Computed values

Compound & Case & Theory & Result \\
\hline
aqueous [TiO(C2H2O3)(OH)2]²⁻ & distorted trigonal bipyramidal, singlet, ligand bound by 1 alcohol O and 1 carboxyl O; ligand, in any protonation state: glycolate & ωB97M-V/SMD//B3LYP-D4 with no outer waters & orbital energy of the HOMO -9.279 eV; lowest virtual orbital energy ε$_L$ (possibly a diffuse state) 0.931 eV; implicit-solvent free energy of solvation -855.9 kJ/mol; molecular dipole moment referenced to the center of mass 3.33 D \\
[PtCl(OH)$_5$]2- (solvent: water) & octahedral coordination, spin singlet & ωB97M-V/SMD//B3LYP-D4 with no outer waters & orbital energy of the HOMO -9.196 eV; lowest virtual orbital energy ε$_L$ (possibly a diffuse state) 0.644 eV; implicit-solvent free energy of solvation -880.3 kJ/mol; molecular dipole moment referenced to the center of mass 1.75 D \\
dication [Au(OH)(H$_2$O)$_3$]²⁺ in water & square-planar coordination, spin singlet & ωB97M-V/SMD//B3LYP-D4 with no outer waters & orbital energy of the HOMO -11.759 eV; lowest virtual orbital energy ε$_L$ (possibly a diffuse state) -2.206 eV; implicit-solvent free energy of solvation -1057.2 kJ/mol; molecular dipole moment referenced to the center of mass 8.46 D \\
[Ru(C$_2$H$_8$N$_2$)(H$_2$O)$_4$]³⁺ complex in water & octahedral, doublet, ligand bound by 2 amine N; ligand, in any protonation state: ethylenediamine & ωB97M-V/SMD//B3LYP-D4 with no outer waters & orbital energy of the HOMO -10.530 eV; lowest virtual orbital energy ε$_L$ (possibly a diffuse state) -1.509 eV; implicit-solvent free energy of solvation -1859.4 kJ/mol; molecular dipole moment referenced to the center of mass 2.94 D \\
aqueous [Fe(C5H7O2)(H2O)4]⁺ & octahedral, quintet, ligand bound by 2 carbonyl O; ligand, in any protonation state: acetylacetonate & ωB97M-V/SMD//B3LYP-D4 with no outer waters & orbital energy of the HOMO -8.371 eV; lowest virtual orbital energy ε$_L$ (possibly a diffuse state) 0.506 eV; implicit-solvent free energy of solvation -283.9 kJ/mol; molecular dipole moment referenced to the center of mass 6.39 D \\
[Sn(H$_2$O)$_6$]⁴⁺ ion in water & octahedral coordination, spin singlet & ωB97M-V/SMD//B3LYP-D4 with no outer waters & orbital energy of the HOMO -14.300 eV; lowest virtual orbital energy ε$_L$ (possibly a diffuse state) -1.283 eV; implicit-solvent free energy of solvation -3456.5 kJ/mol; molecular dipole moment referenced to the center of mass 4.66 D \\
[TeO(HO$_2$)$_3$(OH)$_2$]- (solvent: water) & octahedral, singlet, ligand bound by 3 O, protonated at O ×3; ligand, in any protonation state: peroxide & ωB97M-V/SMD//B3LYP-D4 with no outer waters & orbital energy of the HOMO -9.778 eV; lowest virtual orbital energy ε$_L$ (possibly a diffuse state) -0.621 eV; implicit-solvent free energy of solvation -305.9 kJ/mol; molecular dipole moment referenced to the center of mass 10.37 D \\
dication [Ga(C$_3$H$_5$O$_3$)(H$_2$O)$_4$]²⁺ in water & octahedral, singlet, ligand bound by 1 alcohol OH and 1 carboxyl O, protonated at coordinated alcohol O; ligand, in any protonation state: L-lactate & ωB97M-V/SMD//B3LYP-D4 with no outer waters & orbital energy of the HOMO -10.668 eV; lowest virtual orbital energy ε$_L$ (possibly a diffuse state) 0.220 eV; implicit-solvent free energy of solvation -1067.1 kJ/mol; molecular dipole moment referenced to the center of mass 22.43 D \\
aqueous [MoCl(OH)5]²⁻ & octahedral, triplet & ωB97M-V/SMD//B3LYP-D4 with no outer waters & orbital energy of the HOMO -7.594 eV; lowest virtual orbital energy ε$_L$ (possibly a diffuse state) 0.711 eV; implicit-solvent free energy of solvation -880.1 kJ/mol; molecular dipole moment referenced to the center of mass 3.21 D \\
aqueous [Zn(C2H2O2S)(H2O)4] & octahedral, singlet, ligand bound by 1 carboxyl O and 1 thiol S; ligand, in any protonation state: thioglycolate & ωB97M-V/SMD//B3LYP-D4 with no outer waters & orbital energy of the HOMO -7.998 eV; lowest virtual orbital energy ε$_L$ (possibly a diffuse state) 0.461 eV; implicit-solvent free energy of solvation -234.7 kJ/mol; molecular electric dipole moment 19.88 D \\
neutral complex [Ga(C$_3$H$_2$O$_4$)(OH)(H$_2$O)$_3$] in water & octahedral, singlet, ligand bound by 2 carboxyl O; ligand, in any protonation state: malonate & ωB97M-V/SMD//B3LYP-D4 with no outer waters & orbital energy of the HOMO -10.023 eV; lowest virtual orbital energy ε$_L$ (possibly a diffuse state) 0.458 eV; implicit-solvent free energy of solvation -269.9 kJ/mol; molecular electric dipole moment 19.67 D \\
[CrO$_2$Cl$_2$(OH)]- (solvent: water) & trigonal-bipyramidal geometry, singlet state & ωB97M-V/SMD//B3LYP-D4 with no outer waters & orbital energy of the HOMO -10.235 eV; lowest virtual orbital energy ε$_L$ (possibly a diffuse state) -1.962 eV; implicit-solvent free energy of solvation -202.2 kJ/mol; molecular dipole moment referenced to the center of mass 0.83 D \\
neutral complex [Cu(NO$_2$)(H$_2$O)$_3$] in water & roughly tetrahedral, singlet, ligand bound by 1 N; ligand, in any protonation state: nitrite & ωB97M-V/SMD//B3LYP-D4 with no outer waters & orbital energy of the HOMO -8.665 eV; lowest virtual orbital energy ε$_L$ (possibly a diffuse state) 0.618 eV; implicit-solvent free energy of solvation -145.9 kJ/mol; molecular electric dipole moment 13.25 D \\
neutral complex [In(OH)$_3$(H$_2$O)$_3$] in water & octahedral coordination, spin singlet & ωB97M-V/SMD//B3LYP-D4 with no outer waters & orbital energy of the HOMO -10.090 eV; lowest virtual orbital energy ε$_L$ (possibly a diffuse state) 0.232 eV; implicit-solvent free energy of solvation -188.7 kJ/mol; molecular electric dipole moment 8.63 D \\
aqueous [Mg(NO3)(H2O)5]⁺ & octahedral, singlet, ligand bound by 1 O; ligand, in any protonation state: nitrate & ωB97M-V/SMD//B3LYP-D4 with no outer waters & orbital energy of the HOMO -10.523 eV; lowest virtual orbital energy ε$_L$ (possibly a diffuse state) 0.439 eV; implicit-solvent free energy of solvation -408.6 kJ/mol; molecular dipole moment referenced to the center of mass 21.63 D \\
aqueous [Hf(HO2)2(O2)(OH)2]²⁻ & distorted pentagonal bipyramidal, singlet, ligand bound by 4 O and 1 OH, protonated at O and coordinated O; ligand, in any protonation state: peroxide & ωB97M-V/SMD//B3LYP-D4 with no outer waters & orbital energy of the HOMO -8.584 eV; lowest virtual orbital energy ε$_L$ (possibly a diffuse state) 0.922 eV; implicit-solvent free energy of solvation -892.4 kJ/mol; molecular dipole moment referenced to the center of mass 8.32 D \\
dication [Ni(C$_2$H$_3$N)(H$_2$O)$_5$]²⁺ in water & octahedral, triplet, ligand bound by 1 N; ligand, in any protonation state: acetonitrile & ωB97M-V/SMD//B3LYP-D4 with no outer waters & orbital energy of the HOMO -11.415 eV; lowest virtual orbital energy ε$_L$ (possibly a diffuse state) 0.370 eV; implicit-solvent free energy of solvation -836.1 kJ/mol; molecular dipole moment referenced to the center of mass 4.41 D \\
[Hf(O$_2$)(OH)$_3$(H$_2$O)$_2$]- (solvent: water) & distorted pentagonal bipyramidal, singlet, ligand bound by 2 O; ligand, in any protonation state: peroxide & ωB97M-V/SMD//B3LYP-D4 with no outer waters & orbital energy of the HOMO -8.521 eV; lowest virtual orbital energy ε$_L$ (possibly a diffuse state) 0.738 eV; implicit-solvent free energy of solvation -446.9 kJ/mol; molecular dipole moment referenced to the center of mass 15.32 D \\
[VO$_2$(OH)$_2$]- (solvent: water) & singlet, tetrahedral structure & ωB97M-V/SMD//B3LYP-D4 with no outer waters & orbital energy of the HOMO -10.254 eV; lowest virtual orbital energy ε$_L$ (possibly a diffuse state) 0.835 eV; implicit-solvent free energy of solvation -290.9 kJ/mol; molecular dipole moment referenced to the center of mass 5.62 D \\
[VO(H$_2$O$_2$)(O$_2$)(H$_2$O)$_3$]⁺ cation in water & distorted pentagonal bipyramidal, singlet, ligand bound by 2 O and 1 OH, protonated at O and coordinated O; ligand, in any protonation state: peroxide & ωB97M-V/SMD//B3LYP-D4 with no outer waters & orbital energy of the HOMO -9.817 eV; lowest virtual orbital energy ε$_L$ (possibly a diffuse state) -0.419 eV; implicit-solvent free energy of solvation -383.0 kJ/mol; molecular dipole moment referenced to the center of mass 13.87 D \\
aqueous [Co(CH4N2S)(H2O)5]²⁺ & octahedral, quartet, ligand bound by 1 S; ligand, in any protonation state: thiourea & ωB97M-V/SMD//B3LYP-D4 with no outer waters & orbital energy of the HOMO -9.205 eV; lowest virtual orbital energy ε$_L$ (possibly a diffuse state) 0.367 eV; implicit-solvent free energy of solvation -848.3 kJ/mol; molecular dipole moment referenced to the center of mass 9.68 D \\
neutral complex [BF(OH)$_2$] in water & trigonal planar, singlet & ωB97M-V/SMD//B3LYP-D4 with no outer waters & orbital energy of the HOMO -12.133 eV; lowest virtual orbital energy ε$_L$ (possibly a diffuse state) 0.600 eV; implicit-solvent free energy of solvation -51.1 kJ/mol; molecular electric dipole moment 5.13 D \\
[Ga(C$_2$H$_4$NO$_2$)$_2$(H$_2$O)$_2$]⁺ cation in water & octahedral, singlet, ligand bound by 2 amine N and 2 carboxyl O; ligand, in any protonation state: glycinate & ωB97M-V/SMD//B3LYP-D4 with no outer waters & orbital energy of the HOMO -10.363 eV; lowest virtual orbital energy ε$_L$ (possibly a diffuse state) 0.449 eV; implicit-solvent free energy of solvation -483.9 kJ/mol; molecular dipole moment referenced to the center of mass 20.48 D \\
aqueous [Zn(C2H4NO2)(H2O)4]⁺ & octahedral, singlet, ligand bound by 1 O on N and 1 carbonyl O, protonated at amide N; ligand, in any protonation state: acetohydroxamate & ωB97M-V/SMD//B3LYP-D4 with no outer waters & orbital energy of the HOMO -8.614 eV; lowest virtual orbital energy ε$_L$ (possibly a diffuse state) 0.472 eV; implicit-solvent free energy of solvation -299.8 kJ/mol; molecular dipole moment referenced to the center of mass 3.21 D \\